When the transition structure of aqueous-phase Zn-S bond cleavage in Zn(OH)(H$_{2}$O)$_{2}$-SH, a cluster representing ZnS, by OH⁻ (3 further explicit waters, etchant at 1 mol/L, hydrolysis; at this point: Zn-O forms and Zn-S breaks) is calculated with ωB97M-V/SMD//B3LYP-D4, the Wiberg bond order (WBO) of the zinc–sulfur bond to the leaving group is 0.07, the intrinsic atomic orbital partial charge on the central zinc atom is 1.52 e, the leaving-sulfur IAO charge is -0.83 e and the forming-bond Zn–O Wiberg index is 0.09.
We ran PBEsol on HSE06 geometries on substitutional Y on the Zr site next to substitutional Nb on the Zr site in m-ZrO$_{2}$ (charge +1, spin 1/2, about C1 symmetry, nucleus: Zr with 7 O at 2.07 to 2.19 Å, 2.19 Å from the atom with the most spin) (remark: the isotropic part is numerically unsure by about 3 MHz; the isotropic part lacks core polarization) and found that its ⁹¹Zr isotropic hyperfine coupling constant is 6.54 MHz.